DFT results

We ran r²SCAN on HSE06 geometries on a sulfur–titanium defect pair (S(C)–Ti(Si)) in 4H-SiC (4H polytype, charge +1, spin 1/2, on the quasi-cubic site of C and the quasi-cubic site of Si, about Cs symmetry, nucleus: C with 4 Si at 1.87 to 1.89 Å, 4.05 Å from the atom with the most spin, mean of 2 alike) (remark: not fully relaxed) and found that its ∫(ρ↑ − ρ↓) dV over the atom's Voronoi cell is 0.011 electrons.
We ran r²SCAN on HSE06 geometries on a nitrogen–tin defect pair (N(O)–Sn(Hf)) in monoclinic HfO2 (charge 0, spin 1/2, on the O site with 3 Hf at a mean 2.08 Å, about C1 symmetry, nucleus: Hf with 6 O at 2.04 to 2.25 Å and 1 N at 2.19 Å, 2.19 Å from the atom with the most spin) (remark: this charge is never the stable one) and found that its ∫(ρ↑ − ρ↓) dV over the atom's Voronoi cell is -0.010 electrons.